r²SCAN predicts that the tetragonal CrO₄Ta (1 1 0) surface (space group #109) (9.3 Å thick film) has an ionization potential (IP) of 6.8 eV.
HSE06@PBE predicts that the FLi (0 0 1) surface (16.0 Å thick film) has an ionization potential (IP) of 9.4 eV. Experiment gives FLi (Fm-3m) an ionisation energy of 12 eV (photoemission threshold, Eg + Ea).